First-principles data

the gas-phase reaction LaCp2(OSiMe3) → LaCp2 + OSiMe3 by r2SCAN-D4//PBE0-D3(BJ) (remark: not checked against measurements) -> BDE_298 518.2 kJ/mol
gas-phase reaction HfMe3 → HfMe2 + Me by CCSD(T)//PBE0-D3(BJ) (remark: not checked against measurements) -> BDE_298 288.4 kJ/mol
gas-phase reaction TeH(nPr) → TeH + nPr by r2SCAN-D4//PBE0-D3(BJ) (remark: spin-orbit coupling is treated only roughly) -> BDE_298 194.5 kJ/mol
the gas-phase reaction VCl3(NiPr2) → VCl3 + NiPr2 by PBE0-D3(BJ) (remark: not checked against measurements) -> BDE_298 262.8 kJ/mol, reaction entropy change at 298 K, 1 bar 204 J/(mol K)